Within r²SCAN, Pb8SSe7 (Pmmm) is found to have a calculated widest gap in the density of states around E_F of 0.634 eV and a calculated ε(lowest unoccupied) − ε(highest occupied) of 0.634 eV.

Within r2SCAN+D4, Zn3CdMgTe5 (Imm2) is found to have a calculated widest gap in the density of states around E_F of 1.807 eV and a calculated ε(lowest unoccupied) − ε(highest occupied) of 1.807 eV.

In experiments on undoped Cu2SiS3 (phase not stated), the band gap is 2.56 eV. Sb substituting for Cu in Cu2SiS3 (Cmc21) (1 in 12) was studied in MN12-SX, where its calculated widest gap in the density of states around E_F equals 1.379 eV and its calculated ε(lowest unoccupied) − ε(highest occupied) equals 1.379 eV.

Within PBEsol, Bi substituting for Ni in PtNiLa2O6 (C2/m) (substitution level 1/4) (remark: not the ground state) is found to have a calculated widest gap in the density of states around E_F of 0.284 eV and a calculated ε(lowest unoccupied) − ε(highest occupied) of 0.000 eV.

Ag3P11 (Cm) was studied in HSE06, where its calculated widest gap in the density of states around E_F equals 1.447 eV and its calculated ε(lowest unoccupied) − ε(highest occupied) equals 1.447 eV.

ThCs2Cl6 (Fm-3m) was studied in MN12-SX, where its calculated widest gap in the density of states around E_F equals 6.276 eV and its calculated ε(lowest unoccupied) − ε(highest occupied) equals 6.276 eV.

Bi substituting for Te (site 3 of 3) in Zn3CdSeTe3 (R3m) (substitution level 1/12) was studied in LDA (remark: doubtful: the moment doesn't fit the electron count, so bands are partly filled on this k-mesh), where its calculated widest gap in the density of states around E_F equals 0.206 eV and its calculated ε(lowest unoccupied) − ε(highest occupied) equals 0.000 eV.

Zn8SSe7 (P1) was studied in M06, where its calculated widest gap in the density of states around E_F equals 3.126 eV and its calculated ε(lowest unoccupied) − ε(highest occupied) equals 3.126 eV.

SnSi5N8 (Pm) was studied in r2SCANh, where its calculated widest gap in the density of states around E_F equals 4.374 eV and its calculated ε(lowest unoccupied) − ε(highest occupied) equals 4.374 eV.

Neutral H at an interstitial site in SnZn2Si2O8 (C2/m) (simulation box of 26 atoms) was studied in r2SCAN+rVV10, where its calculated widest gap in the density of states around E_F equals 1.919 eV and its calculated ε(lowest unoccupied) − ε(highest occupied) equals 0.000 eV.

F substituting for O (site 5 of 12) in RbHSeO4 (P1) (4.17% F) was studied in DD-PBE0 (remark: doubtful), where its calculated widest gap in the density of states around E_F equals 5.087 eV.

Bi substituting for Sb in AlGa5As5Sb (Cm) (substitution level 1/4) was studied in GW (G₀W₀@r2SCAN), where its calculated widest gap in the density of states around E_F equals 1.232 eV and its calculated ε(lowest unoccupied) − ε(highest occupied) equals 1.232 eV.